| Formula | Method | Remark | Result |
|---|---|---|---|
| gas-phase dissociative electron attachment e⁻ + Hf(MeCp)2(OMe) → Hf(MeCp)2 + OCH3⁻ | ωB97M-V//ωB97X-D3(BJ) | not checked against measurements; a ground state's spin is unsure | thermochemical threshold Eth(0 K) 3.66 eV |
| the gas-phase reaction AlH3(NMe3) + NH3 → AlH2(NH2)(NMe3) + H2 | PBE0-D3(BJ) | - | transition-state imaginary wavenumber (magnitude) 1118 cm-1; N-H distance of the breaking bond at the TS 1.404 Å; Al-H distance of the breaking bond at the TS 1.970 Å; forming H-H bond length in the transition state 0.971 Å; r‡(Al···N), forming 1.935 Å |